Calculated properties

Mn2(SO4)3 (P21/c) / r2SCAN+U / other spins edge below the valence band top: 0.65 eV / other spins edge above the conduction band bottom: 2.30 eV
Fr2AmBr4 (I4/mmm) / r2SCAN+rVV10 / other spins edge below the valence band top: 3.80 eV / other spins edge above the conduction band bottom: 0.11 eV